DFT results

Task: estimate the PBEsol with spin–orbit coupling result for rhombohedral IrCa₂Si (R3m).
Answer: phonon energy at 50% accumulation of the 77 K electrical resistivity 6.9 meV

Q: What does DFT (r2SCAN) give for SrMg2Pd (Cmcm)?
A: The phonon energy at 50% accumulation of the 77 K electrical resistivity is 10 meV.